First-principles data

Formula	Space group	Functional	Elastic shear modulus [GPa]	E [GPa]	Transverse contraction ratio	Crystal density [g/cm^3]	K [GPa]	Universal elastic anisotropy index
CaCuGa2Al	I-4m2	DFT-r2SCAN	38.7	98.7	0.28	4.90	72.5	0.25